Simulation summary

- MgSO4 [Pmn21]: HSE06 hybrid DFT calculated VBM–CBM gap 7.8 eV
- Ba2PdTaO6 [Fm-3m]: r2SCAN meta-GGA mean Ba Bader volume 21.4 Å^3, mean Pd Bader volume 12.0 Å^3, mean Ta Bader volume 8.9 Å^3, mean O Bader volume 12.3 Å^3
- LiMgHf2Rh4 [R-3m]: r2SCAN meta-GGA mean Li Bader volume 3.0 Å^3, mean Mg Bader volume 5.1 Å^3, mean Hf Bader volume 13.0 Å^3, mean Rh Bader volume 22.2 Å^3
- TiTa4Mo [C2/m]: r2SCAN meta-GGA distance between the nearest tantalum and molybdenum atoms 2.73 angstrom, distance between the nearest titanium and tantalum atoms 2.83 angstrom
- Ca2MgBr6 [C2/m]: r2SCAN+rVV10 electron effective mass parallel to the layers 0.38 m0, n-type DOS effective mass 0.41 m0, CB effective density of states at 300 K 6.7e+18 cm⁻³, energy distance from the lowest conduction band to the next 0.24 eV, hole effective mass 1.3 m0, in-plane hole effective mass 3.1 m0
- TaNi4Ir [F-43m]: r2SCAN meta-GGA average net Bader charge per Ta atom 1.59 e, average net Bader charge per Ni atom -0.18 e, average net Bader charge per Ir atom -0.87 e
- CeSi3N5 [P212121]: r2SCAN meta-GGA elastic tensor component C44 102 GPa, elastic tensor component C55 98.5 GPa, elastic tensor component C66 127 GPa
- CaAuSi [P63/mmc]: r2SCAN meta-GGA net spin moment 0.1 Bohr magnetons per atom
- ScAsS3 [Pnma]: r2SCAN+rVV10 bulk modulus K 30 GPa
- YSc4Ir5 [P4/mmm]: r2SCAN meta-GGA elastic tensor component C11 260 GPa, elastic tensor component C12 99.9 GPa, elastic tensor component C13 147 GPa, elastic tensor component C33 234 GPa, elastic tensor component C44 79.2 GPa, elastic tensor component C66 77.2 GPa
- lanthanum orthoantimonate (LaSbO4) [P2_1/c]: r2SCAN meta-GGA formation energy relative to the convex hull 0.0 meV/atom, atomization energy per atom 5.55 eV per atom, ρ 6.53 g/cm^3, spin-orbit-corrected formation energy per atom -2.574 eV per atom
- Bi4O4I3Cl [Amm2]: r2SCAN+rVV10 shifted to the HSE06 gap refractive index n along [100] at λ = 589 nm 2.82, refractive index along the b axis at 589 nm 2.80, index of refraction along c at a wavelength of 589 nm 2.55
- Cs2GdYTe4 [P-3m1]: r2SCAN+rVV10 electron eff. mass (ab plane) 0.52 m0, electron m* (∥ c) 0.64 m0
- Cs2BiWO4(PO4) [Ibca]: r2SCAN meta-GGA absolute value of the nuclear quadrupole coupling constant of bismuth 90.0 MHz, frequency of the uppermost Bi NQR line 14.3 MHz, W-site V_zz 3.54 ×10²¹ V/m², EFG asymmetry (W) 0.86, P-site V_zz 1.10 ×10²¹ V/m², EFG asymmetry (P) 0.90
- RhGaAl2 [Cmcm]: r2SCAN meta-GGA modulus of rigidity (G) 56.5 GPa, elastic modulus 147 GPa, Poisson's ratio 0.30, ρ 6.23 g/cm^3, B 114 GPa, universal anisotropy index A^U 1.3
- La2Zn3Ga4Sn [P-4m2]: r2SCAN meta-GGA Fermi-level DOS projected onto Sn 5p orbitals (per eV per Sn atom) 0.091
- LiCr2VO6 [R3]: r2SCAN+U net spin moment 0.6 Bohr magnetons per atom
- trigonal Mn3B7O13F boracite: r2SCAN+U n-type DOS effective mass 0.88 m0, CB effective density of states at 300 K 2.1e+19 cm⁻³, energy separation to the next conduction band of the same spin 0.75 eV, hole effective mass 21 m0, hole DOS mass m_dh 12 m0, effective density of states in the valence band at 300 K 1.1e+21 cm⁻³
- Ba5In4Bi5 [P4nc]: r2SCAN+rVV10 elastic tensor component C11 60.3 GPa, elastic tensor component C12 29.2 GPa, elastic tensor component C13 19.9 GPa, elastic tensor component C33 51.9 GPa, elastic tensor component C44 9.3 GPa, elastic tensor component C66 18.4 GPa
- Tl3AgU2Te6 [C2/m]: r2SCAN+rVV10 g(E_F) 0.19 per eV per atom
- Rb2PbO3 [Cmc21]: r2SCAN meta-GGA n-type DOS effective mass 0.50 m0, CB effective density of states at 300 K 9e+18 cm⁻³, energy distance from the lowest conduction band to the next 1.88 eV, hole effective mass 9.1 m0, hole DOS mass m_dh 12 m0, effective density of states in the valence band at 300 K 1e+21 cm⁻³
- AuHf4S8 [F-43m], Mössbauer hyperfine parameters of 197Au: r2SCAN meta-GGA quadrupole splitting ΔE_Q of Au 0.00 mm/s
- Rb3LiTc2O8 [P-3m1]: HSE06 hybrid DFT calculated minimum direct energy gap 1.74 eV
- Ca8Ir2Ga [C2/m]: r2SCAN meta-GGA interband part of Im ε(ω) at a photon energy of 3 eV 7.0, interband part of Im ε(ω) at a photon energy of 5 eV 4.2